monoclinic HfO2 (space group P21/c), S on O's site next to Y on Hf's site, charge 0, spin 1/2, on the O site with 3 Hf at a mean 2.08 Å, about C1 symmetry, nucleus: Hf with 6 O at 2.07 to 2.19 Å and 1 S at 2.46 Å, 2.46 Å from the atom with the most spin by hybrid DFT (HSE06) (remark: this charge is never the stable one; the isotropic part lacks core polarization) => isotropic component of the ¹⁷⁷Hf hyperfine tensor -13.5 MHz, ¹⁷⁷Hf dipolar HFC A_dip (A∥ = A_iso + 2A_dip) -0.69 MHz